Computed values

- ClO3SeTb (Pnma): HSE06 hybrid DFT electronic dielectric constant 3.05, index of refraction 1.75, birefringence 0.092, normal-incidence reflectance below the band gap 0.074, electronic polarizability α_e 10.9 Å³ per formula unit
- β-potassium ditelluride: r²SCAN + spin-orbit coupling (remark: The undoped crystal's own electrons and holes change the coefficient by 10 μV/K or more up to 10¹⁹ per cm³ at 900 K, and the second set's often at heavier doping and lower temperature too. Those values hang on the gap, and on giving electrons and holes the same relaxation time. r2SCAN usually makes a gap too narrow. HSE06 gives these bands a gap of 1.19 eV) intrinsic carrier conc. (T = 600 K) 3.1e+16 cm⁻³, intrinsic carrier conc. (T = 900 K) 7.4e+17 cm⁻³
- defect chalcopyrite ZnGa2Se4 (I-4), at 300 K: r2SCAN meta-GGA intragranular κ_lat along the a axis (grain size 100 nm) 3.8 W/(m·K), intragrain lattice thermal conductivity along b for a grain size of 100 nm 3.8 W/(m·K), c-axis lattice thermal conductivity of a single 100 nm grain 5.0 W/(m·K)
- La2NCl3 (Ibam), holes: r²SCAN + spin-orbit coupling Seebeck coefficient at 900 K and a carrier concentration of 1e+18 cm⁻³ 810 μV/K, Seebeck coefficient at 900 K and a carrier concentration of 1e+19 cm⁻³ 611 μV/K, Seebeck coefficient at 900 K and a carrier concentration of 1e+20 cm⁻³ 414 μV/K, Seebeck coefficient at 900 K and a carrier concentration of 1e+21 cm⁻³ 223 μV/K